Calculated properties

At the r²SCAN+rVV10 level, Pm-3m Mg3NF3(100) on Fm-3m GeTe(100), fit 2 shows an ideal work of separation of 0.541 J/m^2, a closest atomic contact across the interface of 2.07 angstrom and an interface dipole of -1.56 eV.